Simulation summary

According to r2SCAN+SOC, the (110) surface plane of orthorhombic Cu2HgSiS2Se2 (Fmm2) (13.9 Å film) (remark: doubtful: it includes the strain energy of another functional's geometry) has a surface formation energy of 0.55 J m⁻².
According to DFT-PBEsol, the (100) surface plane of tetragonal MgZn2WN4 (I-42m) (4.7 Å film) has a surface formation energy of 2.14 J m⁻².